According to harmonic transition-state theory on rev-vdW-DF2, the surface reaction RhF<sub>6</sub>_ads → RhF<sub>5</sub>_ads + F_ads on Rh(111) with 9.9 × 10¹⁴ cm⁻² of preadsorbed H (supercell area of 1.01 nm²) (remark: this method missed its lab check on clean surfaces' barriers; any barrier to entering the layer is left out; may be too fast, as any rise to the separated fragments isn't counted) has a common logarithm of the reaction probability per surface collision from the gas phase at 300 °C, layer blocking not included of 0.0. At the r2SCAN meta-GGA level, an iridium substitutional on niobium in ζ-Nb<sub>2</sub>O<sub>5</sub> shows a d<sub>NN</sub>(Ir–O) at q = +4 of 1.78 angstrom, a displacement of Ir from the lattice site in charge state +4 of 0.22 angstrom, a d<sub>NN</sub>(Ir–O) at q = +3 of 1.81 angstrom, a displacement of Ir from the lattice site in charge state +3 of 0.21 angstrom, a d<sub>NN</sub>(Ir–O) at q = +2 of 1.80 angstrom and a displacement of Ir from the lattice site in charge state +2 of 0.19 angstrom. At the binary-encounter-Bethe (BEB) theory on G0W0 levels//ωB97X-D3(BJ) level, gaseous RuClBr3 (name: tribromochlororuthenium) (remark: not checked against measurements) shows a total cross section for ionization by electron impact at 10 eV of 0.139 Å², a total cross section for ionization by electron impact at 12 eV of 1.06 Å², a total cross section for ionization by electron impact at 15 eV of 4.43 Å², a total cross section for ionization by electron impact at 20 eV of 9.87 Å², a total cross section for ionization by electron impact at 30 eV of 16.4 Å² and a total cross section for ionization by electron impact at 50 eV of 21.0 Å². At the r2SCAN+rVV10 level, one Br atom on free-standing monolayer h-BN with a mono-H-terminated tetravacancy (one N and its three neighbours removed, 6 terminated rim atoms) (in the landing configuration) shows a distance along the surface normal from the sheet mid-plane of 2.58 angstrom, a QTAIM charge of Br of -0.30 e, a magnetic moment on Br within the projector augmented-wave sphere of 0.45 Bohr magnetons, a closest Br···H contact distance between guest and sheet of 2.48 angstrom, a closest Br···N contact distance between guest and sheet of 2.79 angstrom and a maximum displacement d<sub>max</sub> of any atom in the sheet of 0.42 angstrom. According to r2SCAN+rVV10//rev-vdW-DF2, the reaction Ni(tmeda)Cl2* → Ni(tmeda)Cl* + Cl* on Al/Ni-terminated NiAl(110) precovered with 21.9 Ni per nm² (1.64 nm² cell, tmeda: tetramethylethylenediamine) (remark: the same calculation in rev-vdW-DF2 missed its lab check on clean surfaces' barriers; may include the slab's own magnetism; may be bound too weakly, as this method favours another spin; further bonds break past the saddle) has a TS energy vs. gas-phase reactant of -2.39 eV and a ΔΔE_TS (covered − clean, each vs. gas phase) of -1.20 eV. At the PBEsol ΔSCF on r2SCAN+rVV10 geometries level, a C atom (bonded to 2 H, N and C; C-N 1.46 Å, C-C 1.53 Å; one of 2 alike) of intact adsorbed Zr(NEtMe)4 on clean Si(100)-p(2×2) surface with asymmetric dimers (surface coverage 0.42 nm⁻²) (remark: its lab check passed, but had no case like this; partly dissociated, with a bond stretched by over 18%) shows a binding energy E<sub>b</sub> of the carbon 1s level with respect to the vacuum level of the surface without adsorbates (calibrated to one measured line) of 290.59 eV. According to RPBE, N diffusion along the Σ7 (321)[-111] symmetric tilt grain boundary in bcc Mo (remark: the same calculation in r2SCAN missed its lab check) has a diffusion barrier of interstitial N along [-111] of 0.42 eV and a diffusion barrier of interstitial N along [1-45] of 1.98 eV. At the HSE06 on r2SCAN+rVV10 geometries level, the tetragonal (P42/nmc) phase of HfO<sub>2</sub> doped with Eu on 12.5% of cation sites, with 3.12% of the O sites vacant for charge compensation (stress-free, Hf<sub>28</sub>Eu<sub>4</sub>O<sub>62</sub> SQS supercell, one configuration) (remark: not checked against measurements; the tetragonal cell is distorted, and is tetragonal only on average; 4f levels left out) shows a calculated band gap (counting any defect levels) of 5.93 eV. At the DFT (PBEsol) level, a Ti monomer on bare InAs(110) (remark: the same calculation in r2SCAN+rVV10 missed its lab check on metal adatoms; the adatom is metastable, as it's lower once it enters or rearranges the surface; it lies within the top layers, so is no ordinary adatom; functionals disagree on its spin) shows an adatom adsorption energy, E<sub>ads</sub> = E(slab+atom) − E(slab) − E(atom) of -4.221 eV. According to r2SCAN+rVV10//rev-vdW-DF2, the Al(N(CH<sub>3</sub>)<sub>2</sub>)2Br* → Al(N(CH<sub>3</sub>)<sub>2</sub>)2* + Br* step on Al-terminated ZrAl<sub>3</sub>(110) in the D0₂₃ (tI16) structure (remark: this method puts whole depositions too far uphill) has a surface reaction energy ΔE, each adsorbate in its own cell of 0.06 eV. At the LAK on r2SCAN geometries level, an In atom (bonded to 5 O; to 6 O without the defect; 2.49 Å from the defect) at an O vacancy (charge +2; the missing O was bonded to 2 In, 1 Ga and 1 Zn; nearest metals Zn at 2.2 Å, Ga at 2.3 Å, In at 2.5 Å, In at 2.5 Å and Ga at 3.2 Å) in amorphous In-Ga-Zn-O (In:Ga:Zn = 4:1:1) (remark: such values missed their lab check, which had only other elements; a learned potential made the glass; includes a lasting rearrangement of the glass; the sign means little, as η is near 1) shows a ¹¹⁵In nuclear quadrupole coupling constant (C_Q) of 116 MHz. At the optB86b-vdW level, a bilayer of SnSSe (S-Sn-Se from the bottom) in AbC AcB stacking (stacking sequence read from the bottom up, capital letters denote anions) (remark: not checked against measurements; sensitive to the choice of valence shells) shows a vertical distance between the nearest atomic planes of adjacent layers of 2.978 angstrom.